Calculated properties

tetragonal Ga4NbVP2O16 (No. 82); PBEsol; energy of mixing from Ga2VPO8 and Ga2NbPO8 in the P-4 structure: -0.105 meV/atom